DFT results

Calculations on CLaSi2V2 (P4/mmm) with DFT-LDA (remark: without LO-TO splitting) yield a highest Γ-point phonon frequency of 636 cm-1.

With DFT (PBEsol), we obtain for CdK2S4Sn (I-4) (at 0.5 GPa) (remark: without LO-TO splitting) a highest Γ-point phonon frequency of 351 cm-1.